{"compound": "HfSnO4", "space_group": "Pmn21", "system": "+3% uniaxial strain along [001], other dimensions held", "method": "PET-OMAD-S (machine-learned potential)", "strain energy [meV per atom]": 8.181, "uniaxial stress σ (positive in tension) [GPa]": 7.039}
{"compound": "Ni3Pt9Al4", "space_group": "Amm2", "method": "GGA-PBEsol", "density of states N(E) averaged over approximately EF ± 0.4 eV [states/eV per atom]": 0.692}
{"compound": "Ba₂HfGeO₆", "space_group": "P4/mmm", "method": "r2SCAN meta-GGA", "formation enthalpy [eV per atom]": -3.1}
{"compound": "C₈H₂₈F₁₀N₄O₂Ti₂", "space_group": "P2₁/c", "system": "under an applied pressure of 2.5 GPa", "method": "PBEsol+U", "remark": "not the ground state", "total magnetic moment per atom [μB/atom]": 0.0}
{"compound": "C₅F₂BrI₂N", "space_group": "P2₁/c", "method": "r2SCAN+D3(BJ)", "mean atomic volume [Å³/atom]": 20}
{"compound": "Hf₂Sn₂S₇Se", "space_group": "P3m1", "method": "r2SCAN+D3(BJ)", "mh* (harmonic average over directions) [mₑ]": 0.552}
{"compound": "Ba4Sr3MgGe4", "space_group": "Pm", "method": "HSE06 hybrid DFT", "computed direct band gap [eV]": 0.501}
{"compound": "CoPtPdCu", "space_group": "F4̄3m", "method": "MACE-MPA-0 (machine-learned potential)", "lowest optical-branch frequency at the BZ center (negative for an imaginary mode) [cm-1]": 119.8}